Computed values

formula	space group	method	remark	E_form [eV per atom]
ZnAl2GeO6	#164	MACE-MPA-0+D3(BJ) (machine-learned potential)	-	-2.34
Ba2SnSb2	Immm	MACE-MPA-0 (machine-learned potential)	-	-0.80
Nb2Zr2CN3	#166	rev-vdW-DF2	-	-1.39
PbCrF6	#166	DFT-PBEsol	-	-2.44
Ca6SO2I6	#162	DFT (LDA)	doubtful: it includes the strain energy of another functional's geometry	-2.20
LiInO2	#166	RPA@r2SCAN	doubtful: it includes the strain energy of another functional's geometry	-1.87
Ba2IrPtIn4	#38	DFT-PBEsol	-	-0.52
LiPt2	Fd-3m	SevenNet-0 (machine-learned potential)	-	-0.43